## B2 O5 Sr2 (Immm)
r2SCAN results
calculated least direct gap: 3.62 eV

## Gd3BiRu4O14 (R-3m)
HSE06 results
calculated band gap: 1.47 eV

## Cl5 Na1 Np1 (C2/c)
r²SCAN+rVV10 shifted to the HSE06 gap results
refractive index at long wavelengths: 1.73
electronic permittivity: 2.98
refractive index at 589 nm: 1.76
birefringence at long wavelengths: 0.078
birefringence at 589 nm: 0.085
Abbe number: 28

## Zr6AlP2 (P-62m)
r2SCAN results
energy of formation: -0.88 eV/atom

## Hf4 N8 Sc3 Ta1 (R-3m)
r2SCAN results
mean Bader basin volume (Sc): 8.7 Å³
mean Bader basin volume (Hf): 10.8 Å³
mean Bader basin volume (Ta): 12.1 Å³
mean Bader basin volume (N): 12.5 Å³

## Pt4 Rh1 Y1 (Cmmm)
r2SCAN results
states at the Fermi level per eV per atom of its element (Y 4d): 0.16
states at the Fermi level per eV per atom of its element (Pt 5d): 0.48
states at the Fermi level per eV per atom of its element (Rh 4d): 0.88

## one-dimensional long-period superstructure PdCu3 (P4/mmm)
r2SCAN results
shear modulus: 57.8 GPa
Young's modulus: 156 GPa
Poisson ratio: 0.35
density: 9.96 g/cm³
hydrostatic bulk modulus: 169 GPa
universal anisotropy index: 1.4

## Ru1 Sn3 Sr1 (I4mm)
r2SCAN results
reflectance (450 nm): 48 %
reflectance (550 nm): 49 %
reflectance (633 nm): 53 %
reflectance (650 nm): 54 %

## Cm2SiCl2 (P-3m1)
r²SCAN+rVV10 results
net moment: 0.00 μB per formula unit

## TiAs (P63/mmc)
r2SCAN results
states at the Fermi level per eV per atom of its element (Ti 3d): 0.86
states at the Fermi level per eV per atom of its element (As 4s): 0.003
states at the Fermi level per eV per atom of its element (As 4p): 0.035

## Al1 Ba5 O11 Rh2 (Pnma)
r2SCAN results
nearest neighbours (Al–O): 1.73 Å
nearest neighbours (Rh–O): 1.91 Å
nearest neighbours (Ba–O): 2.51 Å

## UCCl (C2/m)
HSE06 results
calculated band gap: 0.00 eV